DFT results

## enstatite (MgSiO3)
r2SCAN meta-GGA results
single-axis rms displacement u_rms (Mg, 0 K): 0.050 Å
single-axis rms displacement u_rms (Si, 0 K): 0.040 Å
single-axis rms displacement u_rms (O, 0 K): 0.053 Å

## Li2Si2O5 (space group Ccc2, #37)
r2SCAN meta-GGA results
single-axis rms displacement u_rms (Li, 0 K): 0.080 Å
single-axis rms displacement u_rms (Si, 0 K): 0.041 Å
single-axis rms displacement u_rms (O, 0 K): 0.058 Å

## BaSi6N8 (space group Imm2, #44)
r2SCAN meta-GGA results
single-axis rms displacement u_rms (Ba, 0 K): 0.038 Å
single-axis rms displacement u_rms (Si, 0 K): 0.039 Å
single-axis rms displacement u_rms (N, 0 K): 0.051 Å

## TaSn2 (space group Fddd, #70)
r2SCAN meta-GGA results
single-axis rms displacement u_rms (Ta, 0 K): 0.028 Å
single-axis rms displacement u_rms (Sn, 0 K): 0.039 Å